{"compound": "a shorted capacitor of tetragonal (P4mm) PbTiO3 (001) between Pd(001) electrodes", "system": "16 cation planes thick, ending in TiO2 below and PbO above, fcc Pd strained to fit the film, abrupt single-domain model", "method": "r2SCAN+rVV10", "remark": "not checked against measurements; carriers spilled into the film in r2SCAN+rVV10, so barriers and fields reflect a pinned band edge, not the interface; such voltages were far off in lab checks, mostly with the wrong sign", "built-in voltage (top electron barrier minus bottom, at zero displacement field) [V]": 0.73}
{"compound": "the gas-phase dissociative ionization e⁻ + TaMeCl2 → TaMeCl⁺ + Cl + 2 e⁻", "method": "r2SCAN-D4//ωB97X-D3(BJ)", "remark": "not checked against measurements; a ground state's spin is unsure", "thermochemical threshold energy at 0 K [eV]": 12.10}
{"compound": "amorphous In-Ga-Zn oxide (In:Ga:Zn = 2:1:1)", "system": "O atom (bonded to 3 In and 1 Ga; 3.00 Å from the defect) at an O vacancy holding two H (charge 0; as two H on metals; the missing O was bonded to 1 In, 1 Ga and 2 Zn; nearest metals In at 1.9 Å, Ga at 2.0 Å, Zn at 2.1 Å, Zn at 2.2 Å and Zn at 3.6 Å)", "method": "LAK on r2SCAN geometries", "remark": "such values missed their lab check; a learned potential made the glass; the sign means little, as η is near 1", "quadrupole coupling C_Q of ¹⁷O [MHz]": 2.48}
{"compound": "amorphous In-Ga-Zn oxide (In:Ga:Zn = 1:2:1)", "system": "O atom (bonded to 1 Ga and 2 Zn; 3.42 Å from the defect) at an O vacancy holding two H (charge +2; as one H on metal and a hydroxyl; the missing O was bonded to 1 Ga and 3 Zn; nearest metals Zn at 1.8 Å, Zn at 1.9 Å, Zn at 2.1 Å, Ga at 2.4 Å and In at 3.4 Å)", "method": "DFT-r2SCAN", "remark": "such values missed their lab check; a learned potential made the glass; the sign means little, as η is near 1", "quadrupole coupling C_Q of ¹⁷O [MHz]": 3.01, "field-gradient asymmetry η": 0.91}
{"compound": "gas-phase dissociative electron attachment e⁻ + HfCpH → HfH⁻ + Cp", "method": "PBE0-D3(BJ)//ωB97X-D3(BJ)", "remark": "not checked against measurements; a ground state's spin is unsure; a structure keeps a stray imaginary mode", "thermochemical threshold energy at 0 K [eV]": 4.17}
{"compound": "clean tungsten (110) surface", "system": "reaction [C2H6N]* + HfCpCl3 → Cl* + [C2H6N]Hf(C5H5)Cl2 (HfCpCl3 = trichloro(cyclopentadienyl)hafnium) at a full inhibitor layer of bis(dimethylamino)dimethylsilane (bound by SiMe2(NMe2)2 → SiC4H12N* + C2H6N*; 1.3 per nm²), 1.48 nm² cell", "method": "r2SCAN+rVV10", "remark": "not checked against measurements; a higher saddle may lie on the way; from a constrained structure, not a true saddle; the top may be a constrained point on the way into the layer", "transition-state energy (relative to the separated reactants) [eV]": 1.43}
{"compound": "intrinsic (111) fault in a sphalerite-structure In₀.₇₅Ga₀.₂₅P random alloy", "system": "without segregation", "method": "DFT-r2SCAN", "expansion normal to the fault [Å]": 0.02}
{"compound": "aqueous [Ge(H₂O)₄]²⁺ ion", "system": "distorted seesaw, singlet", "method": "ωB97M-V/SMD//B3LYP-D4 with no outer waters", "HOMO energy [eV]": -10.765, "LUMO energy (may be a diffuse state) [eV]": 0.534, "continuum solvation energy [kJ/mol]": -983.4, "dipole moment (about the center of mass) [D]": 6.50}